First-principles data

[HSE06 hybrid DFT] 3C-SiC [F-43m], Mn on C's site, charge +1, 2 unpaired electrons, Mn relaxed off the site, like an interstitial beside a vacancy (remark: from a small supercell, whose images affect the defect strongly): interatomic distance from Mn to each of its 3 nearest Si among the neighbours of Mn and of its original site = 2.14 Å, Mn–Si stretching force constant for the 3 nearest Si atoms among the neighbors of Mn and of its initial site = 14.2 eV/Å², interatomic distance from Mn to each of its 3 nearest C among the neighbours of Mn and of its original site = 2.27 Å, Mn–C stretching force constant for the 3 nearest C atoms among the neighbors of Mn and of its initial site = 2.8 eV/Å², Mn–Si distance (4th nearest Si among the neighbors of Mn and of its original site) = 2.76 Å, longitudinal spring constant between manganese and its 4th nearest silicon atom among the neighbors of its relaxed and initial positions = -1.0 eV/Å²